- disilicon dinitride oxide (Si2N2O) [Cmc2_1, orthorhombic], pair made of a N-on-O antisite and Si-site Al (N(O)–Al(Si)), charge 0, spin 1, about C1 symmetry, nucleus: Si with 4 N at 1.69 to 1.75 Å, 1.75 Å from the atom with the most spin: HSE Voronoi atomic spin population ρ -0.005 electrons, l = 0 projected spin population in the atom's PAW sphere -0.006 electrons, Np↑ − Np↓ in the atom's PAW sphere -0.017 electrons, Nd↑ − Nd↓ in the atom's PAW sphere 0.006 electrons
- m-hafnium dioxide, pair made of Hf-site Nb and O-site C (Nb(Hf)–C(O)), charge +2, spin 1/2, on the O site with 3 Hf at a mean 2.08 Å, about C1 symmetry, nucleus: Hf with 7 O at 2.02 to 2.24 Å, 3.1 Å from the atom with the most spin: DD-PBE0 on HSE06 geometries Voronoi atomic spin population ρ 0.010 electrons
- rutile SnO2 [P42/mnm], Mo on Sn's site, charge 0, spin 1, about C2h symmetry, nucleus: Sn with 6 O at 2.05 to 2.07 Å, 3.72 Å from the atom with the most spin, mean of 2 alike: r2SCAN on HSE06 geometries Voronoi atomic spin population ρ 0.004 electrons
- diamond-cubic germanium, pair made of F in an interstitial position and the vacancy (F(i)–V(Ge)), at the measured lattice, charge -1, spin 1, about Cs symmetry, nucleus: F with 1 Ge at 1.81 Å, part of the defect, 2.73 Å from the atom with the most spin: PBEsol on HSE06 geometries (remark: the ground state is unsure; probably depends on the cell's size; not a gapped ground state in this method) Voronoi atomic spin population ρ 0.041 electrons